Computed values

formula	space group	system	method	remark	result
orthorhombic GeSi3O8	Cmmm	B substitutional on Si (BSi) (site 1 of 2), substitution level 1/6	GGA-PBEsol	-	lattice constant a 6.041 Å; lattice constant b 6.006 Å; lattice constant c 5.437 Å; mean distance from the doped site to its 6 nearest neighbours 1.829 Å; change in volume per atom -0.219 %
Pb4TeSe3	Pm-3m	-	LDA	-	energy of mixing from PbSe and PbTe in the Fm-3m structure 27.81 meV/atom
rhombohedral Ga3AlO6	R3	Cd substitutional on Al (CdAl), substitution level 1/4	GGA-PBE	doubtful	net spin moment of the cell 1 μB
Mg4Zn3O7	C2/m	-	GGA-PBE	-	bulk modulus 156 GPa